Compound	System	Functional	Remark	Hf–S bond length of the newly formed bond in the product [angstrom]
amorphous HfO2 surface bearing 6.7 OH groups per nm²	reaction OH* + OctSH → C8H17S* + H2O (OctSH = 1-octanethiol), 2.39 nm² cell	r2SCAN+rVV10	one patch of a glass that a learned potential made	2.54